Calculated properties

Crystal, Space group, Theory, Result
PuRhHgO6, P-31c, r²SCAN, "unsigned on-site spin magnetic moment (Pu, w/ SOC) 1.22 μ_B"
SnCrS3, R-3, r2SCAN+rVV10, "unsigned on-site spin magnetic moment (Cr, w/ SOC) 2.74 μ_B"
Pu2BiK3O9, Cm, r²SCAN, "unsigned on-site spin magnetic moment (Pu, w/ SOC) 1.71 μ_B"
PbCuCo2F8, Cmmm, r2SCAN+U, "unsigned on-site spin magnetic moment (Cu, w/ SOC) 0.77 μ_B; unsigned on-site spin magnetic moment (Co, w/ SOC) 2.63 μ_B"
Gd3Fe4CmO12, Pm, r2SCAN+U, "unsigned on-site spin magnetic moment (Gd, w/ SOC) 6.82 μ_B; unsigned on-site spin magnetic moment (Fe, w/ SOC) 3.93 μ_B; size of the spin moment μS per curium atom with spin-orbit interaction included 6.18 μ_B; total spin magnetization with SOC 0.14 μB per formula unit"
Hf3MnPt12, P4/mmm, r²SCAN, "unsigned on-site spin magnetic moment (Mn, w/ SOC) 4.22 μ_B; total spin magnetization with SOC 4.95 μB per formula unit"
Zn8Au6Mn, R-3, r²SCAN, "unsigned on-site spin magnetic moment (Mn, w/ SOC) 4.21 μ_B"
NiPa2O6, Pnnm, r2SCAN+U, "unsigned on-site spin magnetic moment (Ni, w/ SOC) 1.69 μ_B"